Task: estimate the DFT-HSE06 result for CdCsI3 [F222].
Answer: E_form -1.11 eV atom⁻¹

Q: What does DFT-r2SCAN give for Li3Mn2NiP3 [P4/nmm]?
A: The E_form is -0.71 eV atom⁻¹.

Q: What does DFT-r2SCAN give for CdSe2Zn [P-4m2]?
A: The E_form is -0.79 eV atom⁻¹.

Q: What does DFT-r2SCAN give for KO8ScW2 [P-3m1]?
A: The E_form is -2.69 eV atom⁻¹.

Task: estimate the DFT-r2SCAN result for Mn2Rh4SnGe [P4/nmm].
Answer: E_form -0.59 eV atom⁻¹

Q: What does PBE0 give for matlockite-type BaBrF [P4/nmm]?
A: The E_form is -3.33 eV atom⁻¹.

Task: estimate the DFT-r2SCAN result for O4ThTi [P2_1/c].
Answer: E_form -3.73 eV atom⁻¹

Task: estimate the rev-vdW-DF2 result for α-BiB3O6 [C2].
Answer: E_form -2.25 eV atom⁻¹

Q: What does DFT-r2SCAN give for C2PtU2 [I4/mmm]?
A: The E_form is -0.49 eV atom⁻¹.

Task: estimate the DFT-r2SCAN result for CuNi3O4 [C2/m].
Answer: E_form -1.05 eV atom⁻¹

Task: estimate the DFT-r2SCAN result for CaNi3P2 [P-3m1].
Answer: E_form -0.76 eV atom⁻¹

Task: estimate the DFT-r2SCAN result for Cr2KO8Si2 [Cm].
Answer: E_form -2.56 eV atom⁻¹

Task: estimate the r²SCAN+rVV10 result for CsF4Tl [P4/mmm].
Answer: E_form -2.39 eV atom⁻¹

Task: estimate the DFT-r2SCAN result for FeZrF6 [R-3].
Answer: E_form -3.39 eV atom⁻¹

Q: What does r²SCAN+rVV10 give for OTeZr [P4/nmm]?
A: The E_form is -2.41 eV atom⁻¹.

Task: estimate the DFT-r2SCAN result for CuO6P2 [C2/c].
Answer: E_form -1.96 eV atom⁻¹

Task: estimate the HSEsol result for CdKP [P4/nmm].
Answer: E_form -0.41 eV atom⁻¹

Q: What does DFT-r2SCAN give for AsB4Hf3 [P-6m2]?
A: The E_form is -0.97 eV atom⁻¹.

Task: estimate the DFT-r2SCAN result for P2RbRu2 [I4/mmm].
Answer: E_form -0.73 eV atom⁻¹

Task: estimate the DFT-PBE result for Li2Ca2Te3 [R-3m].
Answer: E_form -1.40 eV atom⁻¹

Task: estimate the r²SCAN+U result for Cr3F7 [Cmcm].
Answer: E_form -2.78 eV atom⁻¹

Task: estimate the r²SCAN+rVV10 result for BaZnBr4 [I41/amd].
Answer: E_form -1.74 eV atom⁻¹

Task: estimate the DFT-r2SCAN result for moganite (SiO2) [C2/c].
Answer: E_form -3.02 eV atom⁻¹
Experimentally, SiO2 (alpha quartz, P3121) has a formation enthalpy of -3.1471 eV/atom.

Task: estimate the r²SCAN+U result for Fe2Li3O6Sn [P-1].
Answer: E_form -1.92 eV atom⁻¹